DFT results

rev-vdW-DF2//r2SCAN+rVV10 predicts that the reaction HfCl4 → HfCl3* + Cl* at a full inhibitor layer of (dimethylamino)dimethyl(3,3,3-trifluoropropyl)silane (bound by SiMe2(C2H4CF3)(NMe2) → SiC7H15NF3* + ½ H2; 1.9 per nm²), less one molecule per cell, on bare Ru(0001) (1.57 nm² cell) (remark: not checked against measurements; the inhibitors move aside, over an unknown barrier) has a reaction energy from the separated reactants to the adsorbed products of -2.64 eV.